Crystal, Functional, Remark, Bond dissociation energy at 0 K [eV]
the gas-phase dissociation TiCp(OMe)3 → TiCp(OMe)2 + OCH3, B2GP-PLYP-D3(BJ)//ωB97X-D3(BJ), not checked against measurements, 3.75